DFT results

Calculations on germanium incorporated on the gallium sublattice (Ge_Ga) in zinc-blende gallium nitride (1/16 substitution) with LDA (remark: doubtful: it includes the strain energy of another functional's geometry) yield a substitution energy of 2.0 eV.

With LDA, we obtain for a freestanding sheet of NbS₂Cl₂ [C2/m] (1 layer thick) a calculated band gap of 1.6 eV. When bulk NbS2Cl2 (C2/m) is measured, the band gap is 1.89 eV (single crystal, 298 K, indirect, optical absorption).

Calculations on a freestanding sheet of HfPtSSe₃ [Cm] (1 layer thick) with PBEsol (remark: doubtful) yield an ionization energy of 5.3 eV.

With PBEsol, we obtain for a neutral Sb vacancy in TiGeSb [P4/nmm] (24-atom cell, from the pure elements) a defect formation energy of 2.9 eV.

With PBE, we obtain for the (0 1 0) surface plane of WGeSi [Cmcm] (12.1 Å thick film) a work function of 4.3 eV.

Calculations on a neutral Si vacancy in α-cristobalite SiO2 [P41212] (24-atom cell) with PBEsol yield a net spin moment of the cell of 4 μB and a largest spin moment on one atom of 0.768 μB.

Calculations on Hf2Zr3N5 [Immm] with PBEsol yield a lattice constant a of 3.200 Å, a lattice constant b of 4.529 Å, a lattice constant c of 16.03 Å, a density of 10.02 g/cm³, a mean distance to the nearest neighbour of 2.243 Å and a shortest distance between two atoms of 2.229 Å.

Calculations on the (1 1 0) surface plane of Heusler TiRu₂Al [Fm3̄m] (6.4 Å thick film) with optB88-vdW yield a density of states within about 0.2 eV of the Fermi level of 0.655 states/eV per atom.

With PBE, we obtain for the (112̄0) surface plane of CdZnO₂ [R3m] (10.1 Å thick film) (remark: doubtful: it includes the strain energy of another functional's geometry) a surface energy of 0.6 J/m2.

Calculations on the (001) surface of rutile WO2 [P42/mnm] (6.7 Å film) with PBEsol yield a work function of 4.1 eV. Experimentally, WO2 (P21/c) has a work function of 4.95 eV.

With optB86b-vdW, we obtain for the (112̄0) surface plane of CoNiAs₂ [P3̄m1] (3.6 Å thick film) (remark: doubtful: it includes the strain energy of another functional's geometry) a surface energy of 0.9 J/m2.

Calculations on Ca₂P [R3̄m] with LDA (remark: doubtful: it includes the strain energy of another functional's geometry) yield an energy of formation of -0.9 eV/atom.

With PBEsol, we obtain for the (0001) surface of Fe3Sn [P63/mmc] (8.5 Å film) a net moment of 1.7 μB/atom.

Calculations on neutral interstitial magnesium (Mgᵢ) in Mg₂Hg₂ZnTe₅ [Cm] (30 atoms per supercell) with PBE0 yield a calculated widest gap near the Fermi level of 1.960 eV and a calculated gap between filled and empty levels of 1.960 eV.

With PBEsol, we obtain for the (1 0 0) surface plane of tin antimonide (SnSb) [I4̄m2] (11.9 Å thick film) a work function of 4.2 eV.

Calculations on the (001) surface of FeB-type TiSi [Pnma] (10.0 Å film) with PBEsol (remark: doubtful: it includes the strain energy of another functional's geometry) yield a surface energy of 2.7 J/m2.